With ωB97M-V//ωB97X-D3(BJ), we obtain for gaseous Hguan (name: N,N'-diisopropyl-N'',N''-dimethylguanidine) a vertical IP of 7.96 eV and an IP_ad of 7.14 eV.
With ωB97M-V//ωB97X-D3(BJ), we obtain for gaseous Si(NHMe) (name: (methylamido)silicon) (remark: not checked against measurements) a vertical IP of 6.51 eV and an IP_ad of 6.44 eV.
With r2SCAN-D4//ωB97X-D3(BJ), we obtain for gaseous W(CO)3(PH3) (name: tricarbonyl(phosphine)tungsten) (remark: not checked against measurements) a vertical IP of 7.74 eV, an IP_ad of 7.67 eV, a vertical first electron affinity of 1.48 eV, an adiabatic electron affinity Eea of 1.66 eV and an anion VDE of 1.67 eV.
Calculations on gaseous TaCl5(NHMe2) (name: pentachloro(dimethylamine)tantalum) with B2GP-PLYP-D3(BJ)//ωB97X-D3(BJ) (remark: not checked against measurements) yield a vertical IP of 10.30 eV, an IE_ad (cation made up of loosely associated fragments) of 9.04 eV, a vertical first electron affinity of 1.83 eV, an adiabatic electron affinity Eea of 2.14 eV and an anion VDE of 2.38 eV.